With PBEsol, we obtain for YIn2ScN4 (Pm, #6) a directional harmonic mean hole mass ⟨1/mh*⟩⁻¹ of 1.522 m_0, an isotropic shear modulus μ (Hill approximation) of 40.82 GPa, a Young's modulus (Voigt–Reuss–Hill average) of 110.6 GPa, a polycrystalline Poisson's ratio ν (Hill average) of 0.354 and a polycrystalline P-wave velocity of 5.690 km s⁻¹.

Calculations on Tl2PbI4 (C2/m) with PBEsol yield a directional harmonic mean hole mass ⟨1/mh*⟩⁻¹ of 0.354 m_0, an isotropic shear modulus μ (Hill approximation) of 6.81 GPa, a Young's modulus (Voigt–Reuss–Hill average) of 17.27 GPa, a polycrystalline Poisson's ratio ν (Hill average) of 0.269 and a polycrystalline P-wave velocity of 1.816 km s⁻¹.

With optB86b-vdW, we obtain for KGeO6I (P312, #149) (remark: doubtful) a directional harmonic mean hole mass ⟨1/mh*⟩⁻¹ of 5.320 m_0.

Calculations on TiAuAl (F-43m, #216) with r2SCAN yield a directional harmonic mean hole mass ⟨1/mh*⟩⁻¹ of 1.625 m_0, an isotropic shear modulus μ (Hill approximation) of 61.26 GPa, a Young's modulus (Voigt–Reuss–Hill average) of 159.0 GPa, a second-order elastic constant C11 of 189.2 GPa and a second-order elastic constant C12 of 102.2 GPa.

With LDA, we obtain for Zn3SbI3 (Pm) a directional harmonic mean hole mass ⟨1/mh*⟩⁻¹ of 0.215 m_0.

Calculations on Sr2CaTe3 (P-3m1, #164) with WC yield a directional harmonic mean hole mass ⟨1/mh*⟩⁻¹ of 0.331 m_0.

Calculations on SnPb5O8 (P-1, #2) with r2SCAN (remark: doubtful) yield a directional harmonic mean hole mass ⟨1/mh*⟩⁻¹ of 1.843 m_0.

Calculations on Sn2OH2 (C2/m) with vdW-DF yield a directional harmonic mean hole mass ⟨1/mh*⟩⁻¹ of 0.560 m_0.

Calculations on Hg3Zn2Se2Te3 (Imm2, #44) with TASK (remark: doubtful: the gap is so narrow that the bands may be inverted) yield a directional harmonic mean hole mass ⟨1/mh*⟩⁻¹ of 0.087 m_0.

With WC, we obtain for MgAg2SiS4 (I-4, #82) a directional harmonic mean hole mass ⟨1/mh*⟩⁻¹ of 1.085 m_0.

With mBJ, we obtain for CaCdZn2Te4 (P-4m2, #115) a directional harmonic mean hole mass ⟨1/mh*⟩⁻¹ of 0.839 m_0.

Calculations on In2GaAuO6 (P-1) with PBEsol (remark: doubtful) yield a directional harmonic mean hole mass ⟨1/mh*⟩⁻¹ of 2.215 m_0.

With r2SCAN, we obtain for Ag2B2Te2SSe (C2, #5) a directional harmonic mean hole mass ⟨1/mh*⟩⁻¹ of 0.441 m_0 and a maximum phonon frequency at Γ (simulation cell) of 626.6 cm-1.

With LDA, we obtain for SbB3O6 (C2, #5) a directional harmonic mean hole mass ⟨1/mh*⟩⁻¹ of 2.209 m_0.

Calculations on LaLuNb2O8 (Cm) with rMS-RPBEl yield a directional harmonic mean hole mass ⟨1/mh*⟩⁻¹ of 2.186 m_0 and a ΔE_mix vs. Cmc21 LaNbO4 and Cmc21 LuNbO4 of 9.119 meV/atom.

With optPBE-vdW, we obtain for Al3PAsSb (Cm, #8) (remark: doubtful) a directional harmonic mean hole mass ⟨1/mh*⟩⁻¹ of 0.425 m_0.

Calculations on RbNa2BiBr6 (R3, #146) with TASK yield a directional harmonic mean hole mass ⟨1/mh*⟩⁻¹ of 3.934 m_0.

Calculations on LiZrPdIn (F-43m, #216) with PBEsol+SOC yield a directional harmonic mean hole mass ⟨1/mh*⟩⁻¹ of 0.702 m_0.

Calculations on TiSi2C3 (Pmm2, #25) with PBEsol (remark: doubtful) yield a directional harmonic mean hole mass ⟨1/mh*⟩⁻¹ of 1.006 m_0.

With LDA, we obtain for YCO3F (P-62m, #189) a directional harmonic mean hole mass ⟨1/mh*⟩⁻¹ of 1.878 m_0.

With r2SCAN, we obtain for Ca2Ge2PAs3 (C2, #5) a directional harmonic mean hole mass ⟨1/mh*⟩⁻¹ of 0.313 m_0.

Calculations on Al3NbO7 (Cmcm) with r2SCAN (remark: doubtful) yield a directional harmonic mean hole mass ⟨1/mh*⟩⁻¹ of 2.119 m_0.

With LDA+U, we obtain for SrSnP2O8 (C2/m, #12) (remark: doubtful) a directional harmonic mean hole mass ⟨1/mh*⟩⁻¹ of 2.117 m_0.

Calculations on BeZnI2Br2 (C2, #5) with rVV10 (remark: doubtful) yield a directional harmonic mean hole mass ⟨1/mh*⟩⁻¹ of 1.139 m_0.

Calculations on La3Au3Bi2SbH3 (R3, #146) with revTPSS (remark: doubtful: the gap is so narrow that the bands may be inverted) yield a directional harmonic mean hole mass ⟨1/mh*⟩⁻¹ of 0.121 m_0.

With TASK, we obtain for Cd2As3P (C2) (remark: doubtful) a directional harmonic mean hole mass ⟨1/mh*⟩⁻¹ of 0.765 m_0.

Calculations on Cd2BeS2Te (I-4m2, #119) with r2SCAN+rVV10 yield a directional harmonic mean hole mass ⟨1/mh*⟩⁻¹ of 0.470 m_0.

Calculations on Rb2InH5 (I4mm) with PBEsol yield a directional harmonic mean hole mass ⟨1/mh*⟩⁻¹ of 0.925 m_0.

With WC, we obtain for SrZrO2Se (P4mm, #99) (remark: doubtful) a directional harmonic mean hole mass ⟨1/mh*⟩⁻¹ of 0.925 m_0.

With LMBJ, we obtain for CaIn2S4 (Cccm) a directional harmonic mean hole mass ⟨1/mh*⟩⁻¹ of 0.876 m_0.

With EV93, we obtain for BaSr2Pb3Se6 (C2/m, #12) a directional harmonic mean hole mass ⟨1/mh*⟩⁻¹ of 0.398 m_0.

With PBEsol, we obtain for KMgBiBr6 (P312, #149) (remark: doubtful) a directional harmonic mean hole mass ⟨1/mh*⟩⁻¹ of 5.806 m_0.